Simulation summary

Crystal & Case & Functional & Remark & Bader charge on Kr [e] & Maximum displacement magnitude among the glass matrix atoms [angstrom] & Strain energy stored in the glass [eV] \\
\hline
non-crystalline MgAl$_{2}$O$_{4}$ & one Kr atom, static geometry at the minimum-energy site of one simulation cell, centre 1.63 Å from the closest atom of the guest-free glass, closest contact Kr···O = 2.63 Å & r²SCAN+rVV10 & a learned potential made the glass; bonds of the glass change & -0.04 & 1.36 & 1.30 \\